Simulation summary

- Ru(0001) surface with a 1/4 ML p(2×2) oxygen adlayer in hcp hollow sites, intact adsorbed Co(CO)3(NO), surface concentration Γ = 0.99 nm⁻²: r2SCAN on r2SCAN+rVV10 geometries electron work function (EWF) with adsorbate 5.39 eV